## aluminum nitride, antisite N on the Al sublattice, charge -1, spin 1/2, about Cs symmetry, nucleus: Al with 4 N at 1.87 to 2.06 Å, 3.12 Å from the atom with the most spin, mean of 2 alike
DD-PBE0 on HSE06 geometries results
remark: the isotropic part lacks core polarization
²⁷Al isotropic hyperfine coupling constant: 27.6 MHz
axial hyperfine coupling constant b of ²⁷Al with A∥ = a + 2b: 2.58 MHz

## alpha-alumina, P-for-Al substitution, charge -1, spin 1/2, about C3 symmetry, nucleus: Al with 6 O at 1.84 to 1.98 Å, 3.19 Å from the atom with the most spin, mean of 3 alike
PBEsol on HSE06 geometries results
remark: the isotropic part lacks core polarization
²⁷Al isotropic hyperfine coupling constant: 1.46 MHz
axial hyperfine coupling constant b of ²⁷Al with A∥ = a + 2b: 0.66 MHz